HSE06+D3 predicts that SeS in P1 (remark: doubtful) has a harmonic average of the effective mass of holes over crystal directions of 0.778 m0.

LDA (VWN) gives gallium bromide (GaBr2) in C2/m (under 6 GPa) a harmonic average of the effective mass of holes over crystal directions of 0.577 m0.

PBEsol gives rhombohedral Al4C3 (shear strain of +2.4% between the [1-100] and [11-20] directions) a harmonic average of the effective mass of holes over crystal directions of 0.710 m0, a strain energy E_s of 2.166 meV/atom and a shear stress component of 2.520 GPa.

TASK gives ZnAlSbS in R3m a harmonic average of the effective mass of holes over crystal directions of 0.263 m0.